{"compound": "GeSi6", "space_group": "R-3m", "system": "neutral Ge vacancy, 42-atom cell", "method": "r²SCAN", "remark": "doubtful: a label or description may not fit the structure that was computed", "mean outward shift of the defect site's first shell of neighbours [Å]": -0.568, "largest shift of a host atom [Å]": 1.880}
{"compound": "AuRbS₂Zn", "space_group": "Cmme, No. 67", "system": "neutral gold on the sulfur site, periodic cell with 30 atoms", "method": "r²SCAN", "mean outward shift of the defect site's first shell of neighbours [Å]": -0.313, "largest shift of a host atom [Å]": 0.524}
{"compound": "CuS₃ScSn(110) surface", "space_group": "Cmc2₁, No. 36", "system": "t_film = 3.6 Å", "method": "HSE", "surface energy [J/m²]": 0.4}
{"compound": "GaPtV(110) surface", "space_group": "I4mm, No. 107", "system": "t_film = 3.9 Å", "method": "GGA-PBEsol", "calculated band gap [eV]": 0.0}
{"compound": "Al₂LaSi₂", "space_group": "P3̄m1, No. 164", "system": "neutral silicon vacancy, periodic cell with 45 atoms", "method": "MS-B86bl", "density of states within about 0.4 eV of the Fermi level [states/eV per atom]": 0.381}
{"compound": "Ga₂Ti₂Y(100) surface", "space_group": "I4/mmm, No. 139", "system": "t_film = 4.0 Å", "method": "HISS", "density of states within about 0.2 eV of the Fermi level [states/eV per atom]": 0.389, "spin polarisation near the Fermi level [%]": -3.90, "largest spin moment on one atom [μB]": 1.419}
{"compound": "TiV₃(001) surface", "space_group": "Cmcm, No. 63", "system": "t_film = 10.5 Å", "method": "MVS", "work function [eV]": 4.7}
{"compound": "ordered CuInSi₀.₅Ge₀.₅Se₄", "space_group": "C2, No. 5", "method": "PET-OMAD-S (machine-learned potential)", "bulk modulus [GPa]": 35}
{"compound": "CS₃Sc₄(100) surface", "space_group": "I4/mmm, No. 139", "system": "t_film = 5.0 Å", "method": "SevenNet-l3i5 (machine-learned potential)", "surface energy [J/m²]": 0.5}
{"compound": "As₂Te", "space_group": "P3̄m1, No. 164", "system": "neutral tellurium vacancy (3-fold site), Te-rich limit, 63-atom supercell", "method": "SevenNet-l3i5 (machine-learned potential)", "remark": "doubtful: it includes the strain energy of another functional's geometry", "defect formation energy [eV]": 0.6}
{"compound": "Pd20Te7", "space_group": "R-3", "system": "Cd substituting for Pd (site 3 of 4), 1 in 20", "method": "r²SCAN", "substitution energy [eV]": 0.1}
{"compound": "NbRu₃Ta", "space_group": "Cmcm, No. 63", "method": "r2SCAN-L", "remark": "doubtful: it includes the strain energy of another functional's geometry", "energy of mixing from Ta2Ru3 and Nb2Ru3 in the I4/mmm structure [meV/atom]": -0.061}
{"compound": "HgZnSSe", "space_group": "P2221", "system": "(110) surface, 4.1 Å film", "method": "r²SCAN", "calculated smallest direct gap [eV]": 2.124}
{"compound": "Rh8Sn", "space_group": "I4/mmm", "system": "(100) surface, 8.1 Å film", "method": "GGA-PBEsol", "surface energy [J/m²]": 2.6}
{"compound": "CaF₆W", "space_group": "Fm3̄m, No. 225", "method": "PET-MAD-S 1.6 (machine-learned potential)", "bulk modulus [GPa]": 63}
{"compound": "Cu₈In₃Sn", "space_group": "Cm, No. 8", "system": "neutral copper vacancy (site 1 of 4), periodic cell with 36 atoms", "method": "HSE", "density of states within about 0.4 eV of the Fermi level [states/eV per atom]": 0.190}